{"compound": "PtSbS", "space_group": "P2_13", "system": "P = 6 GPa", "method": "DFT-HSE06", "volume per atom [Å3/atom]": 19.0}
{"compound": "Ti3Se4", "space_group": "C2/m", "system": "applied [010]–[001] shear of +1.2%", "method": "r²SCAN-L", "DOS near E_F (about ±0.2 eV) [states/eV per atom]": 0.712, "spin polarisation in the vicinity of the Fermi level [%]": 23.86}
{"compound": "ordered Ta0.5Nb0.5Pd2", "space_group": "Cmmm", "method": "DFT-HSE06", "DOS near E_F (about ±0.2 eV) [states/eV per atom]": 0.348}
{"compound": "KGe6", "space_group": "Cmcm", "method": "DFT-HSE06", "DOS near E_F (about ±0.4 eV) [states/eV per atom]": 0.275}
{"compound": "RbTlAg2Te2", "space_group": "Pnnm", "system": "P2/m order with 75% unlike pairs", "method": "PET-OMAD-S (machine-learned potential)", "volume per atom [Å3/atom]": 30.9}
{"compound": "Ta2MoFe", "space_group": "Fm-3m", "method": "DFT-HSE06", "theoretical band-gap energy [eV]": 0.00}
{"compound": "Ba2TlSbO6", "space_group": "Fm-3m", "system": "-3% (001) biaxial strain", "method": "DFT-r2SCAN", "volume per atom [Å3/atom]": 14.4}
{"compound": "LaPt4CuGa2", "space_group": "C2/m", "system": "(001) biaxial strain, ε_∥ = +1.5%, ε_⊥ = 0", "method": "DFT-r2SCAN", "DOS near E_F (about ±0.2 eV) [states/eV per atom]": 0.403, "strain energy [meV per atom]": 8.393, "mean in-plane normal stress in the tension-positive convention [GPa]": 5.089}